DFT results

* MgMn4AlB4 (space group Pmmm, orthorhombic): r2SCAN meta-GGA max. atomic moment 2.74 μ_B, spontaneous magnetization 0.00 T, spin polarization ratio at the Fermi energy (absolute value) 0.00 %, lowest energy among non-FM spin configurations, referenced to FM -82 meV per magnetic atom
* CoZn2In (space group Cmmm, orthorhombic): r2SCAN meta-GGA volume 16.9 Å³/atom
* BeNiAlO4 (space group P21/c, monoclinic): HSE06 hybrid DFT heat of formation -2.31 eV/atom
* Ca2CoFe2N3 (space group Cmm2): r2SCAN meta-GGA crystallographic density Dx 3.99 g cm⁻³, decomposition energy ΔEd (compound minus competing phases) 178 meV atom⁻¹, E_coh 4.56 eV/atom, DOS at the Fermi level 0.11 per eV per atom
* Y2Ge (space group P-62m): r2SCAN meta-GGA volume 25.8 Å³/atom
* FeScSe3 (space group P3m1, trigonal): r²SCAN+rVV10 theoretical electronic band gap 0.30 eV
* NaCdInSb2 (space group P2/m, monoclinic): r²SCAN+rVV10 modulus of rigidity (G) 15 GPa, Young's modulus 40 GPa
* V2P4S13 (space group P-1, triclinic): r²SCAN+rVV10 modulus of rigidity (G) 10 GPa, Young's modulus 25 GPa
* SrGa2GeSiO8 (space group P21/c, monoclinic): r2SCAN meta-GGA volume 14.2 Å³/atom
* Hf2Ag3B3 (space group Cmcm, orthorhombic): r2SCAN meta-GGA heat of formation -0.56 eV/atom
* SrSb2B2O7 (space group R32, rhombohedral): HSE06 hybrid DFT theoretical electronic band gap 3.38 eV
* CaNi4O6 (space group Cmcm, orthorhombic): r²SCAN+U crystallographic density Dx 5.69 g cm⁻³, decomposition energy ΔEd (compound minus competing phases) 54 meV atom⁻¹, DOS at the Fermi level 0.35 per eV per atom